Compound, Symmetry, System, Theory, Result
Sr5AgZn4, P4/mmm, "(101) surface, 7.5 Å film", DFT-HSE06, work function 3.00 eV
PdAuIn4, P4/mmm, "(101) surface, 14.9 Å film", r²SCAN+D3(BJ)-ATM, work function 4.12 eV
CaGaAlS4, Cmcm, "V_Al^0 defect, cell size N_atoms = 56", DFT-PBEsol, net spin moment of the cell 1 μB; largest spin moment on one atom 0.163 μB
Zr3MoSi2, Pmc2_1, "V_Zr^0 defect (site 3 of 3), cell size N_atoms = 24", DFT-HSE06, density of states within about 0.4 eV of the Fermi level 0.590 states/eV per atom
MnFeCoPd8, Cm, -, DFT-PBEsol, mean distance from Fe to its 12 nearest neighbours 2.666 Å; mean distance from Mn to its 12 nearest neighbours 2.693 Å
SrY2Te4, Cmcm, "Bi_Te defect (next to 4 Y), 1 out of 16", DFT-r2SCAN, calculated widest gap near the Fermi level 0.294 eV; calculated gap between filled and empty levels 0.294 eV
InGa3N2Sb2, C2, "Sn substituting for Sb, 12.5% Sn", SOGGA11, density of states within about 0.4 eV of the Fermi level 0.184 states/eV per atom
Th3P4-type Pa3As4, -, "P_As defect, 1 out of 16", DFT-PBEsol, substitution energy -0.38 eV
Hf2Pt2Se3Te5, Cm, "Sb substituting for Te (site 4 of 5), 10% Sb", rVV10, density of states within about 0.4 eV of the Fermi level 0.264 states/eV per atom
CsYCdBr6, P312, "(11-20) surface, 10.7 Å film", DFT-HSE06, calculated smallest direct gap 4.412 eV
Hf2Ti4In2C(101) surface, I4/mmm, 19.6 Å thick layer, DFT-HSE06, density of states within about 0.2 eV of the Fermi level 0.586 states/eV per atom
Ti3Ir2NiSi3, P-62m, -, DFT-PBEsol, density of states within about 0.4 eV of the Fermi level 0.678 states/eV per atom; shear modulus (Hill average) 78.10 GPa; Young's modulus (Hill average) 208.7 GPa; elastic constant C11 327.9 GPa; elastic constant C12 202.9 GPa; elastic constant C13 145.0 GPa